{"compound": "monoclinic C₆H₈Cl₂N₂Pd", "space_group": "P2/c", "method": "LAK", "average electron effective mass [m₀]": 1.66}